amorphous HfO2 with 6.7 OH per nm², reaction SiH3Cl → SiH3* + Cl*, 1.19 nm² cell by rev-vdW-DF2//r²SCAN+rVV10 (remark: not checked against measurements; one patch of a glass that a learned potential made; other bonds change too) -> reaction energy with the products still adsorbed, referenced to the separated reactants -1.25 eV
pristine TiN(100), reaction C2H5S2* → C2H4 + HS* + S* at a full inhibitor layer of 1,2-ethanedithiol (bound by ethanedithiol → C2H5S2* + ½ H2; 3.4 per nm²), cell footprint 1.78 nm² by rev-vdW-DF2//r²SCAN+rVV10 (remark: r2SCAN+rVV10 missed its lab check on layers' densities and losses; other bonds change too; the products may lie far above their lowest places; the reference surface relaxed to a lower form) -> ΔE_rxn (adsorbed products) 0.51 eV
OH-terminated amorphous SiO₂ (4.1 OH nm⁻²), reaction O-[C3H9Si]* + Y(MeCp)3 → O-Y(MeCp)2* + [C3H9Si]MeCp (Y(MeCp)3 = tris(methylcyclopentadienyl)yttrium) at a full inhibitor layer of (dimethylamino)trimethylsilane (bound by SiMe3(NMe2) + H* → SiC3H9* + C2H7N; 2.8 per nm²), less one molecule per cell,, cell footprint 1.45 nm² by HSE06-D3(BJ)//r²SCAN+rVV10 (remark: not checked against measurements; one patch of a glass that a learned potential made; the slab has a lower form) -> reaction energy with the products still adsorbed, referenced to the separated reactants 0.37 eV, ΔEr for non-interacting reactants going to non-interacting products 0.19 eV